Computed values

crystal, case, theory, remark, result
non-crystalline In–Ga–Zn oxide with [In]:[Ga]:[Zn] = 1:4:1, "Ga atom (bonded to 5 O; to 4 O without the defect; 2.66 Å from the defect) at interstitial H (charge -1; as a hydroxyl; nearest metals Ga at 2.5 Å, Ga at 2.7 Å, In at 2.7 Å, In at 2.7 Å and Zn at 2.8 Å)", HSE06 on r2SCAN geometries, "such values missed their lab check; a learned potential made the glass; metals trap two of the electrons, and in HSE06 such forms are almost never as stable as charge +1; includes a lasting rearrangement of the glass; the sign means little, as η is near 1", C_Q(⁷¹Ga) -15.8 MHz
amorphous InGaZnO4, "Ga atom (bonded to 4 O; 2.41 Å from the defect) at an O vacancy holding one H (charge -1; as H on metal; the missing O was bonded to 1 In, 1 Ga and 1 Zn; nearest metals Ga at 1.7 Å, Zn at 1.7 Å, In at 2.4 Å, Ga at 2.6 Å and In at 2.9 Å)", LAK on r2SCAN geometries, "such values missed their lab check; a learned potential made the glass; it may ionize in a larger cell; metals trap two of the electrons, and in HSE06 such forms are almost never as stable as charge +1", C_Q(⁷¹Ga) 18.1 MHz
amorphous In-Ga-Zn oxide (In:Ga:Zn = 1:2:1), "Ga atom (bonded to 4 O; to 5 O without the defect; 2.84 Å from the defect) at interstitial H (charge +1; as a hydroxyl; nearest metals Ga at 2.3 Å, Ga at 2.6 Å, In at 2.7 Å, Ga at 2.8 Å and In at 3.0 Å)", LAK on r2SCAN geometries, such values missed their lab check; a learned potential made the glass, C_Q(⁷¹Ga) 14.6 MHz
amorphous Ga2O3, "Ga atom (with a share of the trapped electrons; neighbours O at 1.92, 2.03, 2.10 and 2.14 Å; nearest metal Ga at 2.52 Å; 2.58 Å from the defect) at an O vacancy holding one H (charge -1; as H on metal; the missing O was bonded to 3 Ga; nearest metals Ga at 2.0 Å, Ga at 2.0 Å, Ga at 2.6 Å, Ga at 2.7 Å and Ga at 3.0 Å)", HSE06 on r2SCAN geometries, "such values missed their lab check; a learned potential made the glass; metals trap two of the electrons; the sign means little, as η is near 1", C_Q(⁷¹Ga) 27.2 MHz; η_Q 0.90
amorphous Ga-Zn oxide (Ga:Zn = 1:1), "Ga atom (bonded to 3 O; to 4 O without the defect; 1.34 Å from the defect) at an O vacancy with one H 3.9 Å away (charge -1; as H on metal; the missing O was bonded to 3 Ga; the metals nearest to the vacant site are Ga at 1.3 Å, Ga at 1.5 Å, Zn at 1.8 Å, Zn at 3.2 Å and Zn at 3.3 Å)", LAK on r2SCAN geometries, such values missed their lab check; a learned potential made the glass; metals trap two of the electrons, C_Q(⁷¹Ga) 18.2 MHz
a-GaZnO (Ga:Zn = 2:1), "Ga atom (with a share of the trapped electrons; neighbours O at 1.85, 1.86 and 1.86 Å; nearest metal Ga at 2.41 Å; 3.45 Å from the defect) at interstitial H (charge -1; as a hydroxyl; nearest metals Ga at 2.3 Å, Zn at 2.5 Å, Ga at 2.7 Å, Zn at 2.8 Å and Ga at 2.9 Å)", DFT (r2SCAN), such values missed their lab check; a learned potential made the glass; metals trap two of the electrons, C_Q(⁷¹Ga) 12.5 MHz; η_Q 0.63
a-GaZnO (Ga:Zn = 5:1), "Ga atom (bonded to 5 O; 3.51 Å from the defect) at interstitial H (charge -1; as H on metal; nearest metals Ga at 1.5 Å, Zn at 2.0 Å, Ga at 3.0 Å, Ga at 3.3 Å and Ga at 3.3 Å)", HSE06 on r2SCAN geometries, such values missed their lab check; a learned potential made the glass; usually not the lowest form at this charge; includes a lasting rearrangement of the glass, C_Q(⁷¹Ga) 7.7 MHz
non-crystalline In–Ga–Zn oxide with [In]:[Ga]:[Zn] = 1:3:6, "Ga atom (bonded to 4 O; 2.92 Å from the defect) at an O vacancy holding one H (charge -1; as H on metal; the missing O was bonded to 1 Ga and 2 Zn; nearest metals Ga at 1.8 Å, Zn at 1.9 Å, Zn at 2.5 Å, Ga at 2.9 Å and Zn at 3.4 Å)", LAK on r2SCAN geometries, "such values missed their lab check; a learned potential made the glass; it may ionize in a larger cell; metals trap two of the electrons, and in HSE06 such forms are almost never as stable as charge +1", C_Q(⁷¹Ga) 10.5 MHz
a-InGaO (In:Ga = 2:1), "Ga atom (bonded to 4 O; 2.80 Å from the defect) at interstitial H (charge -1; as a hydroxyl; nearest metals In at 2.6 Å, In at 2.6 Å, Ga at 2.8 Å, Ga at 2.9 Å and In at 2.9 Å)", DFT (r2SCAN), "such values missed their lab check; a learned potential made the glass; it may ionize in a larger cell; metals trap two of the electrons, and in HSE06 such forms are almost never as stable as charge +1; includes a lasting rearrangement of the glass", C_Q(⁷¹Ga) -11.7 MHz; η_Q 0.89
a-GaZnO (Ga:Zn = 1:2), "Ga atom (neighbours O at 1.87, 1.89, 1.95 and 2.12 Å; H at 1.73 Å; nearest metal Zn at 2.69 Å; 1.73 Å from the defect) at an O vacancy holding one H (charge +1; as H on metal; the missing O was bonded to 2 Ga and 1 Zn; nearest metals Zn at 1.9 Å, Ga at 2.0 Å, Ga at 2.4 Å, Zn at 3.2 Å and Ga at 3.3 Å)", LAK on r2SCAN geometries, such values missed their lab check; a learned potential made the glass, C_Q(⁷¹Ga) -24.9 MHz; η_Q 0.47
non-crystalline In–Ga–Zn oxide with [In]:[Ga]:[Zn] = 2:3:1, "Ga atom (bonded to 4 O; 2.85 Å from the defect) at an O vacancy holding one H (charge +1; as H on metal; the missing O was bonded to 2 In and 1 Ga; nearest metals Ga at 1.9 Å, In at 1.9 Å, In at 2.5 Å, Ga at 2.9 Å and Zn at 3.0 Å)", HSE06 on r2SCAN geometries, such values missed their lab check; a learned potential made the glass, C_Q(⁷¹Ga) 6.4 MHz
amorphous In-Ga oxide (In:Ga = 1:2), "Ga atom (bonded to 5 O; 3.12 Å from the defect) at interstitial H (charge -1; as H on metal; nearest metals Ga at 1.7 Å, In at 2.1 Å, Ga at 2.5 Å, Ga at 3.1 Å and Ga at 3.4 Å)", HSE06 on r2SCAN geometries, such values missed their lab check; a learned potential made the glass; usually not the lowest form at this charge, C_Q(⁷¹Ga) 15.9 MHz
non-crystalline In–Ga–Zn oxide with [In]:[Ga]:[Zn] = 3:1:1, "Ga atom (bonded to 5 O at 1.91 to 1.97 Å), quenched structure 8, no defects", DFT (r2SCAN), such values missed their lab check; a learned potential made the glass, C_Q(⁷¹Ga) 19.5 MHz; η_Q 0.03
a-InGaO (In:Ga = 1:5), "Ga atom (bonded to 5 O; 3.55 Å from the defect) at an O vacancy with one H 2.8 Å away (charge -1; as H on metal; the missing O was bonded to 3 Ga; the metals nearest to the vacant site are Ga at 1.5 Å, Ga at 1.7 Å, Ga at 2.2 Å, Ga at 3.2 Å and Ga at 3.3 Å)", DFT (r2SCAN), "such values missed their lab check; a learned potential made the glass; metals trap two of the electrons, and in HSE06 such forms are almost never as stable as charge +1; the sign means little, as η is near 1", C_Q(⁷¹Ga) -9.5 MHz; η_Q 0.90
non-crystalline In–Ga–Zn oxide with [In]:[Ga]:[Zn] = 3:2:1, "Ga atom (bonded to 5 O; 3.98 Å from the defect) at interstitial H (charge -1; as H on metal; nearest metals In at 1.8 Å, In at 1.9 Å, Ga at 2.9 Å, Ga at 3.0 Å and Ga at 3.1 Å)", HSE06 on r2SCAN geometries, such values missed their lab check; a learned potential made the glass; usually not the lowest form at this charge; includes a lasting rearrangement of the glass, C_Q(⁷¹Ga) -17.2 MHz
amorphous In-Ga-Zn oxide (In:Ga:Zn = 1:1:2), "Ga atom (bonded to 4 O; 2.69 Å from the defect) at interstitial H (charge -1; as a hydroxyl; nearest metals Zn at 2.5 Å, Ga at 2.5 Å, Zn at 2.6 Å, Ga at 2.7 Å and Zn at 2.8 Å)", DFT (r2SCAN), "such values missed their lab check; a learned potential made the glass; metals trap two of the electrons, and in HSE06 such forms are almost never as stable as charge +1; includes a lasting rearrangement of the glass", C_Q(⁷¹Ga) 22.1 MHz; η_Q 0.70
amorphous In-Ga-Zn oxide (In:Ga:Zn = 1:3:2), "Ga atom (bonded to 4 O; 3.67 Å from the defect) at an O vacancy holding one H (charge +1; as H on metal; the missing O was bonded to 2 Ga and 1 Zn; nearest metals Ga at 1.8 Å, Ga at 1.9 Å, Zn at 2.2 Å, Ga at 2.9 Å and Zn at 3.4 Å)", HSE06 on r2SCAN geometries, such values missed their lab check; a learned potential made the glass, C_Q(⁷¹Ga) 11.2 MHz
non-crystalline In–Ga–Zn oxide with [In]:[Ga]:[Zn] = 2:1:2, "Ga atom (bonded to 4 O; 3.62 Å from the defect) at an O vacancy holding one H (charge -1; as H on metal; the missing O was bonded to 1 In, 1 Ga and 1 Zn; nearest metals Ga at 1.8 Å, Zn at 1.9 Å, Zn at 2.5 Å, In at 2.7 Å and Ga at 3.6 Å)", LAK on r2SCAN geometries, "such values missed their lab check; a learned potential made the glass; it may ionize in a larger cell; metals trap two of the electrons, and in HSE06 such forms are almost never as stable as charge +1", C_Q(⁷¹Ga) 17.3 MHz
non-crystalline In–Ga–Zn oxide with [In]:[Ga]:[Zn] = 4:1:1, "Ga atom (bonded to 4 O; 3.99 Å from the defect) at an O vacancy holding two H (charge +2; as one H on metal and a hydroxyl; the missing O was bonded to 4 In; nearest metals In at 2.1 Å, In at 2.3 Å, In at 2.5 Å, In at 2.6 Å and Ga at 3.3 Å)", HSE06 on r2SCAN geometries, such values missed their lab check; a learned potential made the glass, C_Q(⁷¹Ga) -7.2 MHz
non-crystalline In–Ga–Zn oxide with [In]:[Ga]:[Zn] = 1:1:4, "Ga atom (bonded to 4 O; 3.98 Å from the defect) at an O vacancy (charge +2; the missing O was bonded to 1 In and 3 Zn; nearest metals Zn at 1.8 Å, Zn at 2.0 Å, Zn at 2.2 Å, In at 2.4 Å and Ga at 3.5 Å)", HSE06 on r2SCAN geometries, such values missed their lab check; a learned potential made the glass, C_Q(⁷¹Ga) -12.6 MHz
a-InGaO (In:Ga = 3:1), "Ga atom (bonded to 5 O at 1.87 to 2.00 Å), quenched structure 8, no defects", HSE06 on r2SCAN geometries, such values missed their lab check; a learned potential made the glass, C_Q(⁷¹Ga) 23.7 MHz
amorphous In-Ga oxide (In:Ga = 1:1), "Ga atom (bonded to 4 O; to 5 O without the defect; 2.37 Å from the defect) at an O vacancy holding two H (charge +2; as one H on metal and a hydroxyl; the missing O was bonded to 3 In and 1 Ga; nearest metals In at 2.0 Å, In at 2.2 Å, Ga at 2.4 Å, In at 2.8 Å and In at 3.8 Å)", HSE06 on r2SCAN geometries, such values missed their lab check; a learned potential made the glass, C_Q(⁷¹Ga) -32.4 MHz